Crystal & Symmetry & Functional & Absorption threshold for vertical transitions at α = 1 μm⁻¹ [eV] & Theoretical absorption threshold measured from the band-gap energy [eV] & Absorption threshold for vertical transitions at α = 10 μm⁻¹ [eV] & Absorption coefficient at 589 nm from direct transitions [per μm] & Ideal solar cell efficiency for a 0.5 μm thick absorber with direct absorption only [%] \\
\hline
trigonal K$_3$InNp$_2$O$_9$ & P-3m1, No. 164 & r²SCAN shifted to the HSE06 gap & 3.86 & 0.53 & 4.13 & 0.00 & 0.2 \\
tetragonal NaPbInF$_6$ & P4$_2$nm, No. 102 & r²SCAN shifted to the HSE06 gap with spin–orbit coupling & 5.66 & 0.02 & 5.67 & 0.00 & 0.0 \\
orthorhombic SrV$_3$O$_7$ & Pnma, No. 62 & r²SCAN+U shifted to the HSE06 gap & 3.87 & 0.12 & 6.43 & 0.00 & 0.1 \\
tetragonal BaTiO3 & P4mm & r²SCAN shifted to the HSE06 gap & 3.77 & 0.46 & 4.12 & 0.00 & 0.3 \\
monoclinic tantalum pentoxide & C2/m, No. 12 & r²SCAN+rVV10 shifted to the HSE06 gap & 4.74 & 0.92 & 4.82 & 0.00 & 0.0 \\
trigonal K$_3$IBr$_2$ & P-3m1, No. 164 & r²SCAN+rVV10 shifted to the HSE06 gap & 4.99 & 0.14 & 6.17 & 0.00 & 0.0 \\
Sr2EuSbO6 & P21/c & r²SCAN shifted to the HSE06 gap & 3.73 & 0.09 & 3.80 & 0.00 & 0.5 \\
triclinic C$_{11}$H$_{13}$NO$_3$S & P-1, No. 2 & r²SCAN+rVV10 shifted to the HSE06 gap & 3.61 & 0.01 & 3.66 & 0.00 & 0.9 \\